Calculated properties

MnP-type nickel monosilicide / r²SCAN+rVV10//rev-vdW-DF2 / formation enthalpy at 298 K including harmonic vibrational contributions -0.486 eV per atom
L10 PdZn / rev-vdW-DF2 (remark: not checked against measurements; counts from a falsely ferromagnetic state of an element) / formation enthalpy at 298 K including harmonic vibrational contributions -0.565 eV per atom
monoclinic P1 Pd6 in P21/c / optB88-vdW//rev-vdW-DF2 (remark: not checked against measurements; counts from a falsely ferromagnetic state of an element) / harmonic formation enthalpy at 298 K relative to solid Pd and black P -0.280 eV per atom
VBr2 in C2/m / optB88-vdW//rev-vdW-DF2 (remark: not checked against measurements; open d shells are described poorly without a U) / harmonic-phonon reaction enthalpy for formation from solid V and Br2 gas (298 K, 1 bar) -1.151 eV per atom
monoclinic Al4 W1 in Cm / RPBE//rev-vdW-DF2 / formation enthalpy at 298 K including harmonic vibrational contributions -0.140 eV per atom
cubic Al4 Ni3 in Ia-3d / RPBE//rev-vdW-DF2 / formation enthalpy at 298 K including harmonic vibrational contributions -0.606 eV per atom
gamma-zinc chloride / optB88-vdW//rev-vdW-DF2 (remark: not checked against measurements; has imaginary modes) / harmonic-phonon reaction enthalpy for formation from solid Zn and Cl2 gas (298 K, 1 bar) -1.334 eV per atom
beta-molybdenum diboride in R-3m / RPBE//rev-vdW-DF2 (remark: not checked against measurements) / formation enthalpy at 298 K including harmonic vibrational contributions -0.448 eV per atom
CsCl-type nickel monoaluminide / rev-vdW-DF2 / formation enthalpy at 298 K including harmonic vibrational contributions -0.657 eV per atom
rhombohedral rhodium trifluoride in R-3c / rev-vdW-DF2 (remark: not checked against measurements) / harmonic-phonon reaction enthalpy for formation from solid Rh and F2 gas (298 K, 1 bar) -1.588 eV per atom
β-Ta2H in C222 / optB88-vdW//rev-vdW-DF2 (remark: not checked against measurements) / harmonic-phonon reaction enthalpy for formation from solid Ta and H2 gas (298 K, 1 bar) -0.123 eV per atom
rhombohedral vanadium(III) bromide in R-3 / rev-vdW-DF2 (remark: not checked against measurements; open d shells are described poorly without a U) / harmonic-phonon reaction enthalpy for formation from solid V and Br2 gas (298 K, 1 bar) -1.113 eV per atom
orthorhombic B3 Nb2 in Cmcm / r²SCAN+rVV10//rev-vdW-DF2 (remark: not checked against measurements) / formation enthalpy at 298 K including harmonic vibrational contributions -0.845 eV per atom
monoclinic hafnium tetrabromide in C2/c / RPBE//rev-vdW-DF2 (remark: not checked against measurements; has imaginary modes) / harmonic-phonon reaction enthalpy for formation from solid Hf and Br2 gas (298 K, 1 bar) -1.378 eV per atom
orthorhombic dinickel silicide / optB88-vdW//rev-vdW-DF2 / formation enthalpy at 298 K including harmonic vibrational contributions -0.466 eV per atom
delta-Pd2Al3 in P-3m1 / RPBE//rev-vdW-DF2 (remark: counts from a falsely ferromagnetic state of an element) / formation enthalpy at 298 K including harmonic vibrational contributions -0.749 eV per atom